{"compound": "elementary step cyclo[C(C(CH₂)(CH₃))CHCHC(CH₂)CHCH]* + O* -> cyclo[C(C(CH)(CH₃))CHCHC(CH₂)CHCH]* + OH* on the Ru(0001) surface", "method": "rev-vdW-DF2", "breaking C-H bond distance at the TS [Å]": 1.45, "transition-state H–O distance for the bond being formed [Å]": 1.28, "TS imaginary mode frequency with a frozen slab (absolute value) [1/cm]": 1615, "net adsorbate charge at the transition state from Bader analysis [e]": -1.47, "ZPE correction to the forward barrier [eV]": -0.13}